1. amorphous SiO2 with 1.4 free OH per nm², etch step (*O)3Si(OH) + HCl(g) → (*O)2SiCl(OH) + *OH (HCl breaking the Si-O back bond), at the Si that starts bonded to O at 1.62, O at 1.64, O at 1.64 and O at 1.66 Å, whose 1.66 Å bond breaks, 1.45 nm² cell: r2SCAN+rVV10 (remark: one patch of a glass that a learned potential made; one site of one small amorphous model; other bonds change too; the surface is metastable, as it has a lower form) dipole change Δμ per cell along the outward surface normal (TS minus starting surface) -0.23 e Å, μ⊥(products adsorbed) − μ⊥(initial surface) per cell, positive toward the vacuum -0.05 e Å
2. Si(100)-(2×1), with one F on each dimer atom, etch step (*Si)2SnF2 + F2(g) → (*Si)SnF3 + *SiF (F2 breaking the Sn-Si back bond; once the site has reacted with 1 F2; Sn in place of the reacting Si atom), 1.18 nm² cell: r2SCAN+rVV10 dipole moment change Δμz per cell (z pointing out of the surface, after minus before the step, any volatile product removed) -0.07 e Å